Relaxed structures from a DFT study of these cases:
- solid Y(C5H4SiMe3)3 (C5H4SiMe3 has SMILES C[Si](C)(C)c1cc[cH-]c1); molecular crystal
- gaseous Y(C5H4SiMe3)3 (C5H4SiMe3 has SMILES C[Si](C)(C)c1cc[cH-]c1)

They can include metastable forms, forms that only their symmetry keeps from distorting, and reference structures, such as a clean host or a free molecule. Many lattices were held, and may come from another functional.

The crystal (YSi3C24H39), relaxed in rev-vdW-DF2 with the lattice free:
{"group": "Pbca", "cell": {"a": 8.147, "b": 21.994, "c": 28.687}, "sites": [["C", "8c", 0.0326, 0.0886, 0.4887], ["C", "8c", 0.0581, 0.0829, 0.1451], ["C", "8c", 0.0583, 0.2205, 0.2108], ["C", "8c", 0.0602, 0.5656, 0.8115], ["C", "8c", 0.0655, 0.5968, 0.1486], ["C", "8c", 0.0728, 0.0829, 0.8157], ["C", "8c", 0.0784, 0.2166, 0.7175], ["C", "8c", 0.0932, 0.5896, 0.4898], ["C", "8c", 0.1379, 0.2313, 0.5318], ["C", "8c", 0.149, 0.7032, 0.5794], ["C", "8c", 0.1558, 0.7328, 0.0789], ["C", "8c", 0.1828, 0.7458, 0.1862], ["C", "8c", 0.1959, 0.6907, 0.9187], ["C", "8c", 0.2054, 0.196, 0.1904], ["C", "8c", 0.2073, 0.7453, 0.4198], ["C", "8c", 0.2097, 0.2151, 0.0501], ["C", "8c", 0.2138, 0.67, 0.8715], ["C", "8c", 0.2221, 0.1796, 0.5501], ["C", "8c", 0.2308, 0.0429, 0.5756], ["C", "8c", 0.2334, 0.7249, 0.3732], ["C", "8c", 0.2383, 0.2004, 0.7015], ["C", "8c", 0.2408, 0.0722, 0.238], ["C", "8c", 0.2411, 0.7233, 0.844], ["C", "8c", 0.2467, 0.5374, 0.9031], ["H", "8c", 0.013, 0.6861, 0.7677], ["H", "8c", 0.0183, 0.1022, 0.9905], ["H", "8c", 0.0243, 0.1262, 0.4633], ["H", "8c", 0.0347, 0.2301, 0.5076], ["H", "8c", 0.0371, 0.5914, 0.6629], ["H", "8c", 0.0387, 0.1204, 0.3348], ["H", "8c", 0.0398, 0.5477, 0.1493], ["H", "8c", 0.0444, 0.0459, 0.4689], ["H", "8c", 0.0517, 0.6948, 0.2801], ["H", "8c", 0.054, 0.1032, 0.11], ["H", "8c", 0.0565, 0.6765, 0.5978], ["H", "8c", 0.0583, 0.7435, 0.1726], ["H", "8c", 0.06, 0.5926, 0.3376], ["H", "8c", 0.0609, 0.0374, 0.7998], ["H", "8c", 0.063, 0.0727, 0.6735], ["H", "8c", 0.0659, 0.5912, 0.7785], ["H", "8c", 0.067, 0.0333, 0.1406], ["H", "8c", 0.0701, 0.6104, 0.1117], ["H", "8c", 0.0722, 0.5171, 0.8025], ["H", "8c", 0.0724, 0.7028, 0.0974], ["H", "8c", 0.0747, 0.1168, 0.7874], ["H", "8c", 0.0808, 0.5421, 0.4782], ["H", "8c", 0.0842, 0.587, 0.9921], ["H", "8c", 0.0986, 0.6186, 0.4585], ["H", "8c", 0.1243, 0.0444, 0.5992], ["H", "8c", 0.1275, 0.0808, 0.2579], ["H", "8c", 0.1365, 0.5399, 0.9252], ["H", "8c", 0.1465, 0.0491, 0.925], ["H", "8c", 0.1551, 0.5876, 0.2595], ["H", "8c", 0.1584, 0.5515, 0.5967], ["H", "8c", 0.1729, 0.1686, 0.0421], ["H", "8c", 0.1775, 0.6618, 0.9491], ["H", "8c", 0.2005, 0.7171, 0.4509], ["H", "8c", 0.2082, 0.655, 0.7023], ["H", "8c", 0.2387, 0.2242, 0.8064], ["H", "8c", 0.239, 0.5103, 0.3919], ["H", "8c", 0.2406, 0.5038, 0.0618], ["H", "8c", 0.2471, 0.5226, 0.2331], ["H", "8c", 0.2488, 0.6777, 0.3623], ["Si", "8c", 0.2176, 0.1003, 0.527], ["Si", "8c", 0.2335, 0.5895, 0.8511], ["Si", "8c", 0.2366, 0.1129, 0.18], ["Y", "8c", 0.0731, 0.2321, 0.6246]]}

A free molecule (24 C, 39 H, 3 Si and 1 Y atoms), relaxed in rev-vdW-DF2:
67
pbc="F F F"
H -0.713 -2.774 0.501
H -0.833 -4.167 1.596
H 0.703 -3.282 1.45
H -0.392 -2.037 5.343
H -0.484 -3.699 4.702
H 0.969 -2.708 4.417
H -3.033 -1.292 3.936
H -3.18 -2.932 3.262
H -3.25 -1.523 2.184
H 5.453 2.256 0.157
H 4.288 2.67 1.435
H 5.088 3.961 0.515
H 3.178 3.43 -3.303
H 4.755 2.744 -2.855
H 4.392 4.453 -2.5
H 2.358 5.204 -0.337
H 1.51 3.969 0.62
H 1.116 4.191 -1.103
H -4.203 -2.446 -3.874
H -3.221 -1.02 -4.295
H -4.603 -0.848 -3.191
H -1.712 -3.959 -2.93
H -0.723 -2.579 -3.443
H -0.544 -3.24 -1.798
H -4.108 -3.606 -1.047
H -4.467 -2.032 -0.307
H -3.043 -2.963 0.22
H -0.275 3.044 2.216
H 2.218 1.998 2.226
H 2.266 -2.068 -0.255
H 1.024 -1.349 -2.545
H -0.88 2.938 -1.972
H -2.273 2.685 0.333
H -2.021 1.026 2.523
H 1.999 -0.666 2.529
H 3.454 0.121 0.763
H 1.447 1.28 -2.928
H -0.84 0.538 -3.182
H -3.083 0.127 0.533
C -0.392 -3.162 1.482
C -0.13 -2.677 4.486
C -2.759 -1.93 3.08
C 4.647 2.955 0.433
C 3.964 3.438 -2.531
C 1.94 4.184 -0.371
C -3.773 -1.512 -3.478
C -1.273 -3.007 -2.589
C -3.65 -2.684 -0.654
C -0.024 1.987 2.301
C 1.29 1.436 2.31
C 2.227 -1.061 -0.672
C 1.577 -0.685 -1.885
C -1.321 2.018 -1.587
C -2.064 1.888 -0.377
C -0.938 0.926 2.482
C 1.171 0.04 2.473
C 2.864 0.086 -0.15
C 1.802 0.693 -2.082
C -1.312 0.757 -2.225
C -2.478 0.543 -0.271
C -0.218 -0.305 2.558
C 2.583 1.204 -0.992
C -2.006 -0.19 -1.414
Si -0.889 -2.013 2.897
Si 3.274 2.936 -0.853
Si -2.643 -1.848 -2.008
Y 0.193 0.54 0.04
